Simulation summary

fluorinated wurtzite ZnO(10-10), with 11.9 F per nm², surface Zn atom (bonded to O and 2 F, and to 2 F of the adsorbate; 2.7 Å below the adsorbate-free surface's top heavy atom) beside reacted WF6 (split into F5W (on O and Zn) and F (on Zn)), coverage 0.75 per nm² by r²SCAN ΔSCF on r²SCAN+rVV10 geometries (remark: its lab check passed, but had no case like this; the surface is metastable, as it has a lower form; its calibration, in a metal, may not carry over; other products may be lower) => core-level Zn 2p3/2 binding energy (from the vacuum level of the adsorbate-free surface, calibrated to one measured line) 1029.06 eV